Simulation summary

Task: estimate the PBEsol result for FeIr2Mg3 in P4/mmm (remark: not the ground state).
Answer: bulk modulus 122 GPa

Task: estimate the PBEsol result for the Al-Co-Ru-Ni compound AlCoRuNi in Pmmm, orthorhombic.
Answer: bulk modulus 216 GPa

Q: What does PET-MAD-S 1.6+D3(BJ) (machine-learned potential) give for In3GaN2As2 in Cm, monoclinic?
A: The bulk modulus is 92 GPa.

Q: What does PET-OMAD-S (machine-learned potential) give for Ba4SbSe2Br in I4/mmm, tetragonal?
A: The bulk modulus is 31 GPa.

Q: What does r²SCAN give for W2Co3Cu in R-3m (remark: doubtful: the cells may be in different spin or electronic states, so their differences needn't come from the stated change)?
A: The bulk modulus is 253 GPa.

Q: What does PBEsol give for HgMg3S4 in R3m?
A: The bulk modulus is 58 GPa.

Task: estimate the PBEsol result for the zirconium niobium boride ZrNbB4 in Pmma, orthorhombic (2/2 superlattice).
Answer: bulk modulus 274 GPa

Task: estimate the PBEsol result for the Mn-Sn-Ni compound Mn2SnNi9 in P-3m1, trigonal.
Answer: bulk modulus 198 GPa

Q: What does PET-OMat-S (machine-learned potential) give for YCu3P in P4mm?
A: The bulk modulus is 109 GPa.

Q: What does PBEsol give for Hg4SSe2Te in P-4m2, tetragonal?
A: The bulk modulus is 51 GPa.

Q: What does r²SCAN give for CO2 in Pna21?
A: The bulk modulus is 149 GPa.
As measured, CO2 (Pa-3) has a bulk modulus of 6.35 GPa (150 K, adiabatic).

Q: What does PBEsol give for Ga2Al2N3P in Cmm2, orthorhombic?
A: The bulk modulus is 151 GPa.